| crystal | space group | system | functional | result |
|---|---|---|---|---|
| RbFeI3 | P63/mmc | spins up-up-down-down | PBEsol | mean distance to the closest neighbouring atom 3.016 Å |
| Pb2MgSeTe2 | I4/mmm, tetragonal | using the Pb2CdSeTe2 cell parameters | r2SCAN | mean distance to the closest neighbouring atom 2.859 Å; average Mg-site bond length (6 nearest neighbors) 3.091 Å |
| Ba8LaYC10 | P4, tetragonal | using the Ba8LaYO10 cell parameters | r2SCAN | mean distance to the closest neighbouring atom 2.493 Å; average distance from the C site to its first coordination shell 2.681 Å |
| CaNbS3 | Pm-3m | on the lattice of SrNbS3 | r2SCAN | mean distance to the closest neighbouring atom 2.619 Å; average Ca-site bond length (12 nearest neighbors) 3.421 Å |
| Co6LiZnGa4 | I4/mmm, tetragonal | +1% biaxial strain in (100), no Poisson relaxation | r2SCAN | mean distance to the closest neighbouring atom 2.434 Å; minimum first-shell distance around Li 2.474 Å; maximum first-shell Li–neighbour separation r_max 2.853 Å |
| SnGeSe2 | Pm | +1.5% uniaxial strain along [010], other dimensions held | r2SCAN+rVV10 | mean distance to the closest neighbouring atom 2.631 Å; minimum first-shell distance around Se 2.539 Å; maximum first-shell Se–neighbour separation r_max 2.781 Å |
| orthorhombic WP2 | - | [100]–[001] shear strain: +1.2% | r2SCAN | mean distance to the closest neighbouring atom 2.261 Å; minimum first-shell distance around P 2.152 Å; maximum first-shell P–neighbour separation r_max 2.152 Å |
| ordered Ga2S1.5SeTe0.5 | Cm, monoclinic | using the In4S3Se2Te cell parameters | rev-vdW-DF2 | mean distance to the closest neighbouring atom 2.455 Å; average distance from the Ga site to its first coordination shell 2.691 Å |